First-principles data

With Boltzmann equation in the hybrid HSE06, we obtain for ordered CdTe0.75Se0.25 (space group Pmm2, no. 25) (temperature: 300) an average κ_L at 300 K (HSE06, BTE) of 5.04 W m-1 K-1, a min. principal κ_L (300 K, BTE, HSE06) of 4.91 W m-1 K-1, a lattice thermal conductivity anisotropy ratio κ_max/κ_min at 300 K (BTE, HSE06) of 1.05, an average fractional linewidth Γ/ω at T = 300 K from the HSE06 phonon BTE of 2.39 % and an off-diagonal share of the lattice thermal conductivity at 300 K in an HSE06 BTE calculation of 1.80 %. Calculations on Sr2HfO4 (space group P42/ncm, no. 138) (temperature: 300) with Boltzmann equation in the hybrid HSE06 yield an average κ_L at 300 K (HSE06, BTE) of 2.24 W m-1 K-1, a min. principal κ_L (300 K, BTE, HSE06) of 1.37 W m-1 K-1, a lattice thermal conductivity anisotropy ratio κ_max/κ_min at 300 K (BTE, HSE06) of 1.94, an average fractional linewidth Γ/ω at T = 300 K from the HSE06 phonon BTE of 4.96 % and an off-diagonal share of the lattice thermal conductivity at 300 K in an HSE06 BTE calculation of 28.77 %. With Boltzmann equation in the hybrid HSE06, we obtain for KVO2(SeO4)·H2O (space group P21/c, no. 14) (temperature: 300) an average κ_L at 300 K (HSE06, BTE) of 1.20 W m-1 K-1, a min. principal κ_L (300 K, BTE, HSE06) of 0.96 W m-1 K-1, a lattice thermal conductivity anisotropy ratio κ_max/κ_min at 300 K (BTE, HSE06) of 1.50, an average fractional linewidth Γ/ω at T = 300 K from the HSE06 phonon BTE of 8.00 % and an off-diagonal share of the lattice thermal conductivity at 300 K in an HSE06 BTE calculation of 43.00 %. Calculations on SrMg5O6 (space group C2/m, no. 12) (temperature: 300) with Boltzmann equation in the hybrid HSE06 yield an average κ_L at 300 K (HSE06, BTE) of 3.40 W m-1 K-1, a min. principal κ_L (300 K, BTE, HSE06) of 2.59 W m-1 K-1, a lattice thermal conductivity anisotropy ratio κ_max/κ_min at 300 K (BTE, HSE06) of 1.60, an average fractional linewidth Γ/ω at T = 300 K from the HSE06 phonon BTE of 4.87 % and an off-diagonal share of the lattice thermal conductivity at 300 K in an HSE06 BTE calculation of 23.25 %. With Boltzmann equation in the hybrid HSE06, we obtain for Sr4(CN2)N2 (space group Pnma, no. 62) (temperature: 300) an average κ_L at 300 K (HSE06, BTE) of 1.20 W m-1 K-1, a min. principal κ_L (300 K, BTE, HSE06) of 0.71 W m-1 K-1, a lattice thermal conductivity anisotropy ratio κ_max/κ_min at 300 K (BTE, HSE06) of 2.78, an average fractional linewidth Γ/ω at T = 300 K from the HSE06 phonon BTE of 7.90 % and an off-diagonal share of the lattice thermal conductivity at 300 K in an HSE06 BTE calculation of 37.33 %. With Boltzmann equation in the hybrid HSE06, we obtain for Cu2CdSnTe2S2 (space group C2, no. 5) (temperature: 300) an average κ_L at 300 K (HSE06, BTE) of 3.94 W m-1 K-1, a κ_L along the lowest-κ_L direction (HSE06, 300 K) of 3.65 W m-1 K-1, a κ_lat anisotropy (most conductive over least conductive direction) at T = 300 K in HSE06 of 1.12, a HSE06 average phonon linewidth-to-frequency ratio at 300 K of 2.5 % and an off-diagonal share of the lattice thermal conductivity at 300 K in an HSE06 BTE calculation of 1.95 %. With Boltzmann equation in the hybrid HSE06, we obtain for Sr2Ag2NiO2Se2 (space group I4/mmm, no. 139) (temperature: 300) (remark: without scattering by spins) an average κ_L at 300 K (HSE06, BTE) of 1.22 W m-1 K-1, a min. principal κ_L (300 K, BTE, HSE06) of 0.50 W m-1 K-1 and a lattice thermal conductivity anisotropy ratio κ_max/κ_min at 300 K (BTE, HSE06) of 3.16. With Boltzmann equation in the hybrid HSE06, we obtain for GaSiO3 (space group P-31m, no. 162) (temperature: 300) an average κ_L at 300 K (HSE06, BTE) of 44.17 W m-1 K-1, a min. principal κ_L (300 K, BTE, HSE06) of 30.80 W m-1 K-1, a lattice thermal conductivity anisotropy ratio κ_max/κ_min at 300 K (BTE, HSE06) of 1.65 and an average fractional linewidth Γ/ω at T = 300 K from the HSE06 phonon BTE of 0.71 %. Calculations on Rb3LaSb2O6 (space group P-3m1, no. 164) (temperature: 300) with Boltzmann equation in the hybrid HSE06 yield an average κ_L at 300 K (HSE06, BTE) of 1.35 W m-1 K-1, a min. principal κ_L (300 K, BTE, HSE06) of 0.76 W m-1 K-1, a lattice thermal conductivity anisotropy ratio κ_max/κ_min at 300 K (BTE, HSE06) of 2.17, an average fractional linewidth Γ/ω at T = 300 K from the HSE06 phonon BTE of 4.55 % and an off-diagonal share of the lattice thermal conductivity at 300 K in an HSE06 BTE calculation of 14.76 %. With Boltzmann equation in the hybrid HSE06+D3, we obtain for La2TeS2 (space group P-3m1, no. 164) (temperature: 300) an average κ_L at 300 K (HSE06, BTE) of 6.15 W m-1 K-1, a min. principal κ_L (300 K, BTE, HSE06) of 5.67 W m-1 K-1, a lattice thermal conductivity anisotropy ratio κ_max/κ_min at 300 K (BTE, HSE06) of 1.26, an average fractional linewidth Γ/ω at T = 300 K from the HSE06 phonon BTE of 1.10 % and an off-diagonal share of the lattice thermal conductivity at 300 K in an HSE06 BTE calculation of 1.00 %. With Boltzmann equation in the hybrid HSE06, we obtain for chalcopyrite CdSnAs2 (space group I-42d) (temperature: 300) (remark: k-mesh untested) an average κ_L at 300 K (HSE06, BTE) of 9.41 W m-1 K-1, a min. principal κ_L (300 K, BTE, HSE06) of 9.38 W m-1 K-1 and a lattice thermal conductivity anisotropy ratio κ_max/κ_min at 300 K (BTE, HSE06) of 1.01. When CdSnAs2 (I-42d) is measured, the thermal conductivity is 4 W/(m K) (298 K). With Boltzmann equation in the hybrid HSE06, we obtain for LuTa3O9 (space group P21/m) (temperature: 300) an average κ_L at 300 K (HSE06, BTE) of 5.02 W m-1 K-1, a min. principal κ_L (300 K, BTE, HSE06) of 4.04 W m-1 K-1, a lattice thermal conductivity anisotropy ratio κ_max/κ_min at 300 K (BTE, HSE06) of 1.69, an average fractional linewidth Γ/ω at T = 300 K from the HSE06 phonon BTE of 2.40 % and an off-diagonal share of the lattice thermal conductivity at 300 K in an HSE06 BTE calculation of 12.00 %. With Boltzmann equation in the hybrid HSE06, we obtain for ordered Hg0.75Cd0.25Te (space group P-43m, no. 215) (temperature: 300) (remark: k-mesh untested) an average κ_L at 300 K (HSE06, BTE) of 1.10 W m-1 K-1, a min. principal κ_L (300 K, BTE, HSE06) of 1.10 W m-1 K-1 and a lattice thermal conductivity anisotropy ratio κ_max/κ_min at 300 K (BTE, HSE06) of 1.00.